Y$_{3}$Sc$_{2}$InN$_{6}$ [P-3m1, no. 164], neutral yttrium vacancy (site 1 of 2), pure-element reservoirs, 48-atom supercell; GGA-PBEsol (remark: doubtful); ΔE$_{f}$ 8.99 eV
Na$_{3}$N [Pm-3m, no. 221], neutral nitrogen vacancy, N-rich environment, 32 atoms per supercell; r2SCAN+D3(BJ) (remark: doubtful: it includes the strain energy of another functional's geometry); ΔE$_{f}$ 0.07 eV
Hg$_{2}$SeTe [R3m, no. 160], neutral native selenium interstitial, pure-element reservoirs, 32-atom supercell; HSE06 hybrid DFT (remark: doubtful: it includes the strain energy of another functional's geometry); ΔE$_{f}$ 1.33 eV
Sc3In3Ga2N8 [C2/m], neutral In vacancy (site 1 of 2), 48-atom cell, from the pure elements; r2SCAN+rVV10 (remark: doubtful: it includes the strain energy of another functional's geometry); ΔE$_{f}$ 4.79 eV